Calculated properties

Compound, Space group, Theory, G-modulus [GPa], E-modulus [GPa]
ZnAlAsSe, Pmm2, r2SCAN, 36, 92
IrPSe, P213, r2SCAN, 125, 306
La4Sn5Si2 (lanthanum tin silicide), P2/m, r2SCAN, 34, 86
InZr2Te4, P2/m, r²SCAN+rVV10, 19, 46
Ba3Pd2Cu, Pnma, r²SCAN+rVV10, 13, 34
TaCu2 intermetallic, P63/mmc, r2SCAN, 89, 233
Ti2Ge3Si, Pmma, PBEsol, 90, 217
TmBiO3 (thulium bismuth oxide), Ibca, r2SCAN, 38, 104
Pr2CoAl4Si2, I4/mmm, r2SCAN, 70, 168
Zr3Ta3N, Fd-3m, LDA, 60, 161
Mg5Rh3, I4/mmm, r²SCAN+rVV10, 52, 133
Sc3Ir4Al intermetallic, Pmmm, r2SCAN, 96, 247
Y3Ag4Al4 intermetallic, Immm, r2SCAN, 45, 115
Y2FeCrO6 (yttrium iron chromium oxide), P21/c, r²SCAN+U, 97, 251
Ca3Pd3Hg, Cmcm, r2SCAN, 21, 57
Ga2V3O8, R-3m, r²SCAN+rVV10, 69, 184